[r²SCAN] zinc-blende Ge0.5Si0.5 (space group F-43m, cubic), Pt interstitial: Bader charge of the Pt atom (defect charge 0) = -1.12 e